Simulation summary

Within r2SCAN, a Zn atom (neighbours O at 1.91, 1.93 and 2.01 Å; nearest metal Zn at 2.90 Å; 2.15 Å from the defect) at an O vacancy with one H 3.5 Å away (charge 0; as H on metal; the missing O was bonded to 1 In, 1 Ga and 2 Zn; the metals nearest to the vacant site are Zn at 1.6 Å, Ga at 2.1 Å, Zn at 2.2 Å, Zn at 2.2 Å and Zn at 3.6 Å) in amorphous InGaZnO4 (remark: not checked against measurements; a learned potential made the glass; the isotropic part lacks core polarization; this form is never the stable one in HSE06) is found to have a contact hyperfine coupling to the Zn-67 nucleus of 15.5 MHz, a zinc-67 principal hyperfine parameter A of smallest magnitude of 12.5 MHz, an intermediate-magnitude ⁶⁷Zn A-tensor principal component of 13.7 MHz and a ⁶⁷Zn hyperfine coupling Azz (largest-magnitude principal value) of 20.4 MHz.
Within LAK on r²SCAN geometries, a Zn atom (neighbours O at 1.90 and 1.93 Å; nearest metal Zn at 2.59 Å; 2.83 Å from the defect) at an O vacancy holding one H (charge 0; as H on metal; the missing O was bonded to 1 Ga and 3 Zn; nearest metals Ga at 2.0 Å, Zn at 2.0 Å, Zn at 2.5 Å, Zn at 2.5 Å and Zn at 2.8 Å) in a-Ga-Zn-O (cation ratio Ga:Zn = 1:2) (remark: not checked against measurements; a learned potential made the glass; the isotropic part lacks core polarization; this form is never the stable one in HSE06) is found to have a contact hyperfine coupling to the Zn-67 nucleus of 351 MHz, a zinc-67 principal hyperfine parameter A of smallest magnitude of 339 MHz, an intermediate-magnitude ⁶⁷Zn A-tensor principal component of 343 MHz and a ⁶⁷Zn hyperfine coupling Azz (largest-magnitude principal value) of 371 MHz.